Simulation summary

Within r2SCAN, tetragonal Cu6GeSi in P4/mmm, #123 is found to have a real relative permittivity (n² − k²) at 633 nm of -19 and an imaginary relative permittivity (2nk) at 633 nm of 6.8. Mg4RhPt in C2/m was studied in r2SCAN, where its real relative permittivity (n² − k²) at 633 nm equals -7.8 and its imaginary relative permittivity (2nk) at 633 nm equals 13.